Relaxed structures from a DFT study of Ge on Si's site at the Frank partial of vacancy type in Si (Fd-3m)

They can include metastable forms and reference structures, such as a clean host or a free molecule. Learned potentials proposed many of the starting structures, and made any amorphous part.

The defect in the dipole's cell (GeSi615, charge -2), relaxed in r2SCAN:
616
Lattice="21.269 -20.057 -2.2998 19.0102 20.057 1.6686 0 0 15.3992" pbc="T T T"
Si 31.872 -7.041 -0.557
Si 34.041 -6.029 -0.589
Si 34.061 -3.637 -0.613
Si 29.603 -3.134 -0.611
Si 36.292 -2.776 -0.622
Si 23.005 -13.389 -0.36
Si 23.042 -11.036 -0.364
Si 29.725 -10.605 -0.446
Si 25.272 -10.169 -0.394
Si 25.31 -7.809 -0.394
Si 20.749 -7.299 -0.357
Si 27.5 -6.802 -0.434
Si 20.739 -4.992 -0.352
Si 27.531 -4.424 -0.421
Si 22.943 -4.219 -0.362
Si 18.594 -1.134 -0.365
Si 18.445 -17.271 -0.339
Si 20.717 -16.522 -0.345
Si 20.749 -14.173 -0.339
Si 16.19 -13.319 -0.302
Si 16.206 -10.957 -0.294
Si 18.49 -10.34 -0.328
Si 18.507 -8.021 -0.335
Si 14.022 -6.883 -0.292
Si 14.037 -4.548 -0.328
Si 16.344 -4.168 -0.343
Si 22.755 -1.938 -0.293
Si 11.762 -9.72 -0.196
Si 11.732 -7.333 -0.163
Si 24.863 -1.117 -0.222
Si 7.36 -6.061 -0.083
Si 24.825 1.15 -0.124
Si 7.392 -3.645 -0.041
Si 9.66 -2.893 -0.046
Si 2.82 -0.388 0.045
Si 27.098 1.399 0.007
Si 7.305 0.431 0.132
Si 9.541 -0.355 0.245
Si 30.758 0.364 1.077
Si 32.991 -0.418 1.189
Si 30.753 -3.881 1.32
Si 32.927 -2.851 1.308
Si 13.175 -1.367 1.278
Si 39.708 -0.377 1.305
Si 37.464 0.403 1.28
Si 30.731 -6.308 1.369
Si 15.453 -1.134 1.436
Si 30.627 2.903 1.369
Si 32.893 3.658 1.364
Si 32.926 6.076 1.406
Si 26.373 -13.267 1.538
Si 26.412 -10.892 1.526
Si 28.587 -9.886 1.485
Si 28.636 -7.498 1.479
Si 24.142 -7.147 1.539
Si 26.329 -3.875 1.529
Si 15.418 1.132 1.533
Si 28.554 7.347 1.486
Si 28.524 9.734 1.518
Si 21.865 -17.288 1.577
Si 24.121 -16.496 1.57
Si 17.325 -14.12 1.614
Si 24.148 -14.134 1.562
Si 19.603 -13.421 1.59
Si 19.634 -11.082 1.592
Si 21.89 -10.319 1.565
Si 15.113 -10.095 1.639
Si 21.912 -7.986 1.564
Si 15.112 -7.751 1.627
Si 17.403 -7.241 1.593
Si 17.424 -4.942 1.582
Si 24.137 -4.819 1.554
Si 19.644 -4.226 1.576
Si 12.966 -3.656 1.596
Si 19.609 -1.919 1.569
Si 21.753 -1.151 1.631
Si 17.527 1.954 1.606
Si 26.248 4.565 1.649
Si 26.264 6.899 1.614
Si 21.795 10.356 1.65
Si 24.078 10.974 1.616
Si 24.095 13.336 1.625
Si 12.839 -10.65 1.711
Si 26.045 -1.597 1.713
Si 21.695 1.15 1.684
Si 17.343 4.234 1.68
Si 23.942 4.184 1.662
Si 12.754 4.435 1.739
Si 19.546 5.007 1.67
Si 19.536 7.315 1.676
Si 14.974 7.822 1.714
Si 21.778 8.037 1.656
Si 15.013 10.182 1.715
Si 17.242 11.051 1.685
Si 17.279 13.403 1.682
Si 19.535 14.188 1.662
Si 19.566 16.537 1.67
Si 21.838 17.286 1.662
Si 8.416 -7.005 1.825
Si 10.66 -6.375 1.787
Si 10.662 -3.957 1.837
Si 23.838 1.914 1.787
Si 12.786 6.813 1.754
Si 10.56 10.614 1.767
Si 3.978 -3.559 1.912
Si 6.247 -2.812 1.901
Si 3.993 2.789 1.945
Si 10.683 3.145 1.933
Si 6.224 3.649 1.936
Si 6.243 6.041 1.911
Si 8.413 7.05 1.878
Si 6.192 -0.4 2.031
Ge 27.695 0.132 2.018
Si 3.957 0.398 1.982
Si 10.556 0.677 2.227
Si 29.773 -0.678 2.952
Si 12.598 -0.118 3.144
Si 34.094 0.413 3.144
Si 34.061 -3.637 3.237
Si 29.611 -3.138 3.241
Si 36.291 -2.776 3.229
Si 36.329 -0.384 3.194
Si 31.872 -7.041 3.293
Si 34.042 -6.029 3.262
Si 34.038 2.825 3.272
Si 36.306 3.574 3.262
Si 29.626 3.969 3.335
Si 31.87 7.019 3.347
Si 29.725 -10.605 3.403
Si 27.5 -6.801 3.417
Si 27.532 -4.422 3.43
Si 16.45 -1.897 3.382
Si 29.626 6.388 3.385
Si 18.446 -17.27 3.512
Si 20.717 -16.522 3.504
Si 20.749 -14.172 3.511
Si 23.005 -13.388 3.49
Si 16.19 -13.319 3.548
Si 23.042 -11.036 3.486
Si 18.49 -10.34 3.522
Si 25.272 -10.168 3.456
Si 18.507 -8.021 3.515
Si 25.311 -7.808 3.456
Si 20.749 -7.3 3.494
Si 20.739 -4.992 3.498
Si 14.037 -4.548 3.522
Si 16.344 -4.168 3.507
Si 22.942 -4.219 3.489
Si 18.593 -1.134 3.485
Si 18.534 1.167 3.535
Si 14.209 1.591 3.453
Si 25.173 7.768 3.544
Si 25.172 10.112 3.532
Si 27.446 10.664 3.461
Si 16.206 -10.957 3.556
Si 14.022 -6.882 3.557
Si 22.753 -1.939 3.564
Si 24.861 -1.119 3.639
Si 20.678 1.935 3.598
Si 27.32 3.678 3.578
Si 13.954 3.878 3.639
Si 20.643 4.242 3.592
Si 16.145 4.829 3.615
Si 22.863 4.959 3.587
Si 16.141 7.158 3.631
Si 22.882 7.258 3.578
Si 18.372 7.999 3.606
Si 18.394 10.333 3.605
Si 13.872 10.904 3.645
Si 20.65 11.097 3.58
Si 13.911 13.279 3.634
Si 20.681 13.436 3.583
Si 16.136 14.148 3.61
Si 22.959 14.135 3.559
Si 16.163 16.51 3.604
Si 18.419 17.303 3.597
Si 11.762 -9.72 3.654
Si 11.732 -7.333 3.686
Si 24.828 1.148 3.737
Si 11.649 7.509 3.691
Si 11.698 9.896 3.686
Si 7.36 -6.061 3.767
Si 7.392 -3.644 3.809
Si 9.66 -2.892 3.805
Si 9.554 6.316 3.801
Si 2.819 -0.389 3.895
Si 0.576 0.392 3.87
Si 27.099 1.397 3.92
Si 7.36 2.864 3.864
Si 9.534 3.89 3.851
Si 7.306 0.431 3.981
Si 9.541 -0.355 4.094
Si 30.752 0.367 4.936
Si 32.986 -0.419 5.045
Si 13.174 -1.367 5.127
Si 37.465 0.403 5.13
Si 30.732 -6.31 5.221
Si 30.755 -3.885 5.172
Si 32.927 -2.853 5.159
Si 39.709 -0.377 5.155
Si 30.627 2.906 5.219
Si 32.894 3.659 5.214
Si 28.587 -9.886 5.335
Si 28.636 -7.499 5.329
Si 15.452 -1.134 5.286
Si 32.926 6.076 5.256
Si 28.553 7.347 5.335
Si 21.865 -17.288 5.427
Si 24.121 -16.496 5.42
Si 24.148 -14.134 5.412
Si 19.603 -13.42 5.44
Si 26.374 -13.267 5.388
Si 19.635 -11.081 5.441
Si 26.412 -10.892 5.376
Si 21.891 -10.318 5.415
Si 21.914 -7.984 5.414
Si 17.403 -7.242 5.443
Si 24.144 -7.143 5.388
Si 17.423 -4.943 5.432
Si 24.14 -4.814 5.403
Si 19.643 -4.227 5.426
Si 26.332 -3.865 5.379
Si 12.966 -3.656 5.446
Si 19.604 -1.92 5.421
Si 15.418 1.133 5.382
Si 28.524 9.734 5.368
Si 17.326 -14.119 5.464
Si 15.113 -10.096 5.489
Si 15.112 -7.751 5.477
Si 21.747 -1.151 5.484
Si 21.686 1.15 5.535
Si 17.526 1.955 5.456
Si 17.343 4.235 5.529
Si 23.942 4.184 5.512
Si 26.248 4.569 5.5
Si 19.546 5.007 5.52
Si 26.262 6.902 5.465
Si 19.536 7.315 5.526
Si 21.778 8.037 5.506
Si 21.795 10.356 5.5
Si 24.078 10.974 5.465
Si 17.242 11.05 5.535
Si 24.095 13.336 5.475
Si 17.279 13.402 5.532
Si 19.535 14.187 5.512
Si 19.566 16.537 5.52
Si 21.838 17.285 5.512
Si 12.839 -10.65 5.561
Si 10.661 -6.375 5.636
Si 26.079 -1.577 5.564
Si 23.828 1.914 5.638
Si 12.754 4.434 5.589
Si 12.786 6.813 5.603
Si 14.974 7.822 5.564
Si 15.013 10.181 5.565
Si 10.559 10.614 5.617
Si 8.416 -7.005 5.675
Si 10.662 -3.957 5.687
Si 8.413 7.049 5.728
Si 3.977 -3.559 5.761
Si 6.247 -2.812 5.751
Si 3.957 0.398 5.831
Si 3.993 2.789 5.795
Si 10.682 3.144 5.782
Si 6.224 3.649 5.786
Si 6.243 6.04 5.76
Si 6.193 -0.399 5.881
Si 27.69 0.133 5.881
Si 10.556 0.677 6.077
Si 29.731 -0.667 6.797
Si 36.33 -0.385 7.044
Si 12.597 -0.118 6.994
Si 34.096 0.413 6.995
Si 31.873 -7.042 7.144
Si 34.042 -6.03 7.112
Si 34.061 -3.638 7.088
Si 29.604 -3.136 7.088
Si 36.292 -2.776 7.079
Si 34.038 2.826 7.123
Si 36.307 3.575 7.112
Si 16.448 -1.897 7.232
Si 29.624 3.971 7.185
Si 29.625 6.389 7.235
Si 31.869 7.019 7.197
Si 23.005 -13.388 7.34
Si 23.042 -11.036 7.335
Si 29.725 -10.605 7.253
Si 25.272 -10.169 7.306
Si 25.311 -7.809 7.306
Si 20.749 -7.299 7.343
Si 27.5 -6.802 7.266
Si 20.74 -4.992 7.348
Si 27.532 -4.423 7.28
Si 22.943 -4.219 7.338
Si 18.591 -1.134 7.336
Si 14.208 1.591 7.302
Si 27.446 10.664 7.311
Si 18.446 -17.271 7.361
Si 20.717 -16.522 7.354
Si 20.749 -14.172 7.36
Si 16.19 -13.319 7.397
Si 16.206 -10.957 7.406
Si 18.49 -10.34 7.372
Si 18.507 -8.021 7.364
Si 14.021 -6.883 7.407
Si 14.037 -4.548 7.372
Si 16.343 -4.168 7.357
Si 22.76 -1.939 7.41
Si 18.531 1.167 7.386
Si 27.32 3.672 7.424
Si 20.642 4.243 7.442
Si 22.862 4.959 7.437
Si 22.881 7.258 7.428
Si 25.172 7.769 7.395
Si 25.171 10.113 7.383
Si 20.65 11.097 7.43
Si 20.681 13.436 7.432
Si 22.959 14.136 7.408
Si 18.419 17.303 7.447
Si 11.762 -9.72 7.504
Si 11.732 -7.333 7.536
Si 24.869 -1.117 7.482
Si 20.674 1.936 7.45
Si 13.954 3.878 7.489
Si 16.145 4.829 7.464
Si 16.141 7.158 7.481
Si 11.649 7.508 7.541
Si 18.371 7.999 7.456
Si 11.698 9.896 7.536
Si 18.394 10.333 7.455
Si 13.872 10.904 7.495
Si 13.911 13.279 7.484
Si 16.136 14.147 7.46
Si 16.163 16.509 7.454
Si 7.36 -6.061 7.616
Si 24.831 1.15 7.58
Si 7.392 -3.645 7.659
Si 9.66 -2.893 7.654
Si 2.82 -0.388 7.745
Si 0.576 0.392 7.72
Si 27.109 1.383 7.745
Si 7.359 2.863 7.714
Si 9.534 3.89 7.701
Si 9.554 6.316 7.651
Si 7.305 0.431 7.831
Si 9.541 -0.355 7.944
Si 30.744 0.367 8.779
Si 32.98 -0.418 8.892
Si 30.751 -3.881 9.021
Si 32.925 -2.852 9.009
Si 13.173 -1.367 8.977
Si 39.709 -0.378 9.006
Si 37.465 0.403 8.98
Si 30.731 -6.307 9.07
Si 15.45 -1.134 9.136
Si 30.625 2.906 9.068
Si 32.893 3.659 9.064
Si 32.925 6.076 9.106
Si 26.374 -13.267 9.238
Si 26.412 -10.892 9.225
Si 28.587 -9.886 9.184
Si 28.636 -7.498 9.179
Si 24.144 -7.143 9.238
Si 26.332 -3.865 9.229
Si 15.416 1.132 9.233
Si 28.554 7.347 9.185
Si 28.523 9.735 9.218
Si 21.865 -17.288 9.277
Si 24.121 -16.496 9.27
Si 17.325 -14.12 9.314
Si 24.148 -14.134 9.262
Si 19.603 -13.421 9.29
Si 19.635 -11.082 9.291
Si 21.891 -10.318 9.265
Si 15.113 -10.095 9.339
Si 21.914 -7.984 9.263
Si 15.112 -7.751 9.327
Si 17.403 -7.241 9.292
Si 17.423 -4.943 9.282
Si 24.14 -4.814 9.253
Si 19.643 -4.227 9.276
Si 12.966 -3.656 9.295
Si 19.608 -1.919 9.269
Si 21.753 -1.152 9.33
Si 17.524 1.955 9.306
Si 26.249 4.565 9.347
Si 26.263 6.899 9.313
Si 21.795 10.356 9.349
Si 24.078 10.975 9.315
Si 24.095 13.336 9.325
Si 12.839 -10.65 9.411
Si 26.078 -1.577 9.412
Si 21.691 1.15 9.382
Si 17.342 4.235 9.379
Si 23.942 4.184 9.362
Si 12.754 4.435 9.439
Si 19.545 5.008 9.37
Si 19.535 7.315 9.376
Si 14.974 7.822 9.414
Si 21.777 8.037 9.356
Si 15.013 10.182 9.414
Si 17.242 11.051 9.385
Si 17.279 13.403 9.382
Si 19.535 14.187 9.362
Si 19.566 16.537 9.37
Si 21.838 17.286 9.362
Si 8.416 -7.005 9.525
Si 10.66 -6.375 9.486
Si 10.661 -3.957 9.537
Si 23.834 1.913 9.484
Si 12.786 6.813 9.453
Si 10.56 10.613 9.468
Si 3.978 -3.559 9.611
Si 6.247 -2.812 9.601
Si 3.993 2.789 9.645
Si 10.683 3.145 9.632
Si 6.224 3.649 9.635
Si 6.243 6.041 9.61
Si 8.413 7.049 9.577
Si 6.193 -0.4 9.731
Si 27.69 0.132 9.723
Si 3.957 0.398 9.681
Si 10.556 0.678 9.926
Si 29.73 -0.666 10.645
Si 12.597 -0.118 10.845
Si 34.092 0.412 10.842
Si 34.06 -3.637 10.937
Si 29.604 -3.134 10.939
Si 36.291 -2.776 10.928
Si 36.328 -0.385 10.893
Si 31.872 -7.04 10.994
Si 34.041 -6.029 10.961
Si 34.037 2.825 10.972
Si 36.306 3.574 10.961
Si 29.625 3.972 11.035
Si 31.87 7.02 11.047
Si 29.725 -10.605 11.103
Si 27.5 -6.801 11.116
Si 27.531 -4.422 11.129
Si 16.449 -1.897 11.081
Si 29.625 6.39 11.085
Si 18.446 -17.271 11.211
Si 20.717 -16.522 11.204
Si 20.749 -14.172 11.21
Si 23.005 -13.388 11.19
Si 16.19 -13.319 11.247
Si 23.042 -11.036 11.185
Si 18.49 -10.34 11.221
Si 25.272 -10.168 11.156
Si 18.507 -8.021 11.214
Si 25.311 -7.808 11.156
Si 20.749 -7.299 11.193
Si 20.74 -4.992 11.197
Si 14.037 -4.548 11.222
Si 16.344 -4.168 11.206
Si 22.943 -4.219 11.188
Si 18.592 -1.134 11.183
Si 18.532 1.167 11.234
Si 14.208 1.591 11.153
Si 25.172 7.77 11.242
Si 25.171 10.113 11.231
Si 27.446 10.664 11.161
Si 16.206 -10.957 11.256
Si 14.022 -6.882 11.257
Si 22.76 -1.939 11.259
Si 24.869 -1.117 11.332
Si 20.675 1.936 11.296
Si 27.32 3.672 11.273
Si 13.954 3.878 11.339
Si 20.642 4.243 11.291
Si 16.145 4.829 11.315
Si 22.862 4.959 11.286
Si 16.141 7.158 11.331
Si 22.882 7.258 11.277
Si 18.372 7.999 11.306
Si 18.394 10.333 11.305
Si 13.873 10.903 11.345
Si 20.65 11.097 11.28
Si 13.911 13.279 11.334
Si 20.681 13.436 11.282
Si 16.136 14.147 11.31
Si 22.959 14.136 11.258
Si 16.163 16.509 11.304
Si 18.419 17.303 11.297
Si 11.762 -9.72 11.353
Si 11.732 -7.333 11.386
Si 24.832 1.149 11.429
Si 11.649 7.508 11.391
Si 11.698 9.896 11.386
Si 7.36 -6.061 11.466
Si 7.392 -3.644 11.509
Si 9.66 -2.892 11.504
Si 9.554 6.316 11.501
Si 2.82 -0.389 11.594
Si 0.577 0.392 11.569
Si 27.111 1.383 11.586
Si 7.36 2.864 11.564
Si 9.534 3.89 11.551
Si 7.306 0.431 11.681
Si 9.541 -0.355 11.794
Si 30.744 0.366 12.628
Si 32.98 -0.418 12.742
Si 13.175 -1.367 12.827
Si 37.467 0.403 12.828
Si 30.731 -6.307 12.92
Si 30.751 -3.88 12.87
Si 32.925 -2.852 12.858
Si 39.709 -0.377 12.854
Si 30.625 2.905 12.917
Si 32.893 3.658 12.914
Si 28.587 -9.886 13.034
Si 28.636 -7.498 13.029
Si 15.453 -1.134 12.986
Si 32.925 6.076 12.955
Si 28.554 7.347 13.035
Si 21.865 -17.288 13.126
Si 24.121 -16.496 13.12
Si 24.148 -14.134 13.112
Si 19.603 -13.42 13.14
Si 26.374 -13.267 13.087
Si 19.635 -11.081 13.141
Si 26.412 -10.892 13.075
Si 21.891 -10.318 13.115
Si 21.913 -7.984 13.113
Si 17.403 -7.241 13.142
Si 24.144 -7.143 13.088
Si 17.423 -4.943 13.132
Si 24.14 -4.814 13.103
Si 19.643 -4.227 13.125
Si 26.332 -3.864 13.079
Si 12.966 -3.656 13.145
Si 19.605 -1.92 13.117
Si 15.419 1.133 13.082
Si 28.524 9.734 13.068
Si 17.326 -14.119 13.164
Si 15.113 -10.095 13.189
Si 15.112 -7.751 13.176
Si 21.748 -1.152 13.178
Si 21.688 1.15 13.23
Si 17.527 1.954 13.156
Si 17.343 4.234 13.229
Si 23.942 4.184 13.211
Si 26.247 4.57 13.193
Si 19.546 5.007 13.22
Si 26.263 6.903 13.161
Si 19.536 7.315 13.226
Si 21.778 8.037 13.206
Si 21.795 10.356 13.199
Si 24.079 10.974 13.165
Si 17.242 11.05 13.235
Si 24.095 13.336 13.175
Si 17.279 13.402 13.232
Si 19.535 14.187 13.212
Si 19.567 16.537 13.22
Si 21.838 17.285 13.212
Si 12.84 -10.65 13.26
Si 10.661 -6.376 13.336
Si 26.08 -1.576 13.261
Si 23.83 1.913 13.33
Si 12.754 4.434 13.289
Si 12.786 6.813 13.303
Si 14.974 7.821 13.264
Si 15.013 10.181 13.264
Si 10.559 10.614 13.317
Si 8.416 -7.005 13.375
Si 10.662 -3.957 13.387
Si 8.413 7.049 13.427
Si 3.978 -3.559 13.461
Si 6.247 -2.812 13.451
Si 3.957 0.398 13.531
Si 3.993 2.789 13.495
Si 10.682 3.144 13.482
Si 6.224 3.649 13.485
Si 6.243 6.04 13.46
Si 6.193 -0.399 13.581
Si 27.693 0.133 13.564
Si 10.556 0.677 13.777
Si 29.73 -0.665 14.497
Si 36.331 -0.385 14.74
Si 12.598 -0.118 14.694
Si 34.098 0.414 14.689
Si 34.038 2.826 14.821
Si 36.307 3.575 14.811
Si 16.451 -1.897 14.931
Si 29.626 3.971 14.885
Si 29.626 6.389 14.935
Si 31.87 7.02 14.897
Si 14.209 1.591 15.002
Si 27.446 10.664 15.011
Si 18.535 1.167 15.085
Si 20.679 1.935 15.148
Si 27.32 3.684 15.119
Si 20.643 4.242 15.141
Si 22.863 4.959 15.136
Si 22.882 7.258 15.127
Si 25.173 7.768 15.094
Si 25.172 10.112 15.082
Si 20.65 11.097 15.129
Si 20.681 13.436 15.132
Si 22.959 14.135 15.108
Si 18.419 17.303 15.147
Si 13.954 3.878 15.189
Si 16.146 4.829 15.164
Si 16.141 7.158 15.181
Si 11.649 7.508 15.241
Si 18.372 7.999 15.155
Si 11.698 9.896 15.236
Si 18.394 10.333 15.155
Si 13.872 10.904 15.195
Si 13.911 13.279 15.183
Si 16.136 14.147 15.16
Si 16.163 16.509 15.153
Si 0.576 0.392 15.419
Si 7.359 2.863 15.413
Si 9.534 3.89 15.4
Si 9.554 6.316 15.351
